DFT results

We ran r²SCAN+U on WSc3O6 (space group Ia-3, No. 206) and found that its V/N is 12 Å³ per atom. We ran r2SCAN on RuO(OH) (space group Pmn21) and found that its largest atomic magnetic moment is 0.63 μB, its saturation magnetic polarisation Js is 0.35 T, its magnitude of the spin polarisation of the Fermi-level density of states is 100 % and its energy gain of the FM state over the most stable alternative spin configuration is 23 meV per magnetic atom. When Sn3InCaCs3 (space group Pnma, No. 62) is calculated with HSE06, the calculated E_gap is 1.2 eV. When B8O3S6 (space group P321) is calculated with r²SCAN+rVV10, the total magnetic moment per atom is 0.0 μB per atom. When AlRuO4 (space group P-421m) is calculated with r2SCAN, the modulus of rigidity is 115 GPa and the Young's modulus E is 298 GPa. We ran r2SCAN on Ru2Sr7O12 (space group R32, No. 155) and found that its enthalpy of formation is -2.5 eV atom⁻¹. We ran r²SCAN+rVV10 on YPd3Bi3 (space group P3m1) and found that its enthalpy of formation is -0.6 eV atom⁻¹. When Al2HgO4 (space group P2_1/c, No. 14) is calculated with r²SCAN+rVV10, the V/N is 11 Å³ per atom.